r2SCAN+rVV10 predicts that triclinic V7ZrCu16Cs8Se32 (P1) has a bulk modulus B of 23 GPa.
r2SCAN+rVV10 gives NiSbS (P213) a bulk modulus B of 107 GPa.
r2SCAN+D4 predicts that orthorhombic Th2CI3 (Pbcn) has a bulk modulus B of 25 GPa.
DFT-r2SCAN predicts that triclinic CuRb4Si2O7 (P-1) has a bulk modulus B of 37 GPa.
r2SCAN+rVV10 gives tetragonal Sm10Te19 (P4_2/n) a bulk modulus B of 61 GPa.
DFT-r2SCAN gives monoclinic Cd3Li2O4 (C2/m) a bulk modulus B of 92 GPa.
DFT-r2SCAN predicts that cubic InMoHf2 (Fm-3m) has a bulk modulus B of 145 GPa.
r2SCAN+U+rVV10 gives monoclinic MgNbOF5·4H2O (P2_1) a bulk modulus B of 21 GPa.
DFT-r2SCAN gives orthorhombic GaTi2Si3 (Amm2) a bulk modulus B of 134 GPa.
DFT-r2SCAN predicts that hexagonal Ni3BaSi2 (P6_3/mmc) has a bulk modulus B of 98 GPa.
DFT-r2SCAN predicts that triclinic SnZr4Ca4Ge7O28 (P1) has a bulk modulus B of 122 GPa.
DFT-PBEsol gives monoclinic Ba2O5Se (P2_1/c) a bulk modulus B of 45 GPa.
DFT-r2SCAN gives Zr2MnFe3 (P63/mmc) a bulk modulus B of 128 GPa.
DFT-r2SCAN gives gamma-Cu3SbS3 a bulk modulus B of 46 GPa.
r2SCAN+rVV10 gives orthorhombic SrCaC2O6 (Pmc2_1) a bulk modulus B of 80 GPa.
DFT-r2SCAN predicts that hexagonal TiSrSi3O9 (P-6c2) has a bulk modulus B of 122 GPa.